## Sn$_3$ZnO$_4$ (#25)
r2SCAN+D3(BJ) results
computed smallest direct gap: 1.948 eV

## beta-NaAlO$_2$, (0 1 0) slab, 3.5 Å thin film
PBEsol results
computed band-gap energy: 2.6 eV